First-principles data

We ran HSE06 hybrid DFT on Sm3Ga5O12 in Ia-3d (remark: 4f levels left out) and found that its calculated band gap is 5.11 eV. We ran r2SCAN meta-GGA on Cd2Ru3O8 in C2/m and found that its volume is 12.3 Å³/atom.